DFT results

## MgZrSb [P4/nmm], (100) surface, 10.8 Å film
SevenNet-0 (machine-learned potential) results
γ_surf: 0.76 J/m²

## VP4 [C2/m], (001) surface, 4.9 Å thick film
PBEsol+DMFT results
computed band gap: 0.00 eV

## MgRuAs [P-62m], neutral As vacancy (next to 3 Mg and 6 Ru), 54-atom cell
v2-sregTM results
average DOS within approximately ±0.4 eV of the Fermi level: 0.510 states/eV per atom

## LaScNi4 [F-43m], neutral Sc-on-La antisite, 24-atom cell
DFT (PBEsol) results
average DOS within approximately ±0.4 eV of the Fermi level: 0.743 states/eV per atom

## ordered Hf0.25Zr0.75N [P-6m2], niobium substitutional on hafnium, 1/4 substitution
DFT (r2SCAN) results
average DOS within approximately ±0.4 eV of the Fermi level: 0.272 states/eV per atom

## VW5N6 [P-6m2]
SCAN+rVV10 results
average DOS within approximately ±0.4 eV of the Fermi level: 0.475 states/eV per atom

## W2K2O7 [P21/c], (010) surface, 20.6 Å thick film
HSE12s results
ionization potential: 6.68 eV

## Ti4SnBiN2 [P-6m2], Fe substituting for Bi, 1 in 4
DFT (r2SCAN) results
average DOS within approximately ±0.4 eV of the Fermi level: 0.617 states/eV per atom
spin polarization around the Fermi energy: -1.71 %
largest local magnetic moment (spin contribution): 3.072 Bohr magnetons

## LiBaBO3 [P21/c], Zn substituting for B, 1 in 8
SCAN+rVV10 results
net μ_spin per cell: 1 Bohr magnetons
largest local magnetic moment (spin contribution): 0.341 Bohr magnetons

## CsClF2 [Pnnm], neutral vacant fluorine site, 32-atom supercell
hybrid DFT (HSE06) results
remark: doubtful
computed widest gap in the density of states around E_F: 3.353 eV

## Pt4Rb2SeS5 [Cm]
PET-OMat-S+D3(BJ) (machine-learned potential) results
polycrystalline shear wave velocity: 1.559 km/s
Θ_D (elastic): 179.3 K

## Sn3TiS7Te [P3m1], chlorine substitutional on sulfur (site 2 of 7), 1/21 substitution
DFT (r2SCAN) results
remark: doubtful: it includes the strain energy of another functional's geometry
substitution energy: -0.14 eV

## Al4GeSiO10 [Amm2], neutral O vacancy (site 5 of 6), 48-atom cell
hybrid DFT (HSE06) results
computed widest gap in the density of states around E_F: 5.317 eV
computed energy gap between occupied and unoccupied states: 5.317 eV

## Sn2Au3Sr [C2/m]
PET-MAD-S 1.6 (machine-learned potential) results
modulus of rigidity (Hill average): 9.39 GPa
VRH-averaged elastic modulus E: 26.65 GPa
ν (Hill average): 0.420
aggregate compressional wave velocity V_P: 2.497 km/s
polycrystalline shear wave velocity: 0.929 km/s
Θ_D (elastic): 109.9 K

## Ti6CN2 [P42/mnm], (001) surface, 18.2 Å thick film
mBEEF results
E_vac − E_F: 3.05 eV

## HoPO4 [I41/amd]
DFT (r2SCAN) results
net magnetic moment μ: 0.67 Bohr magnetons per atom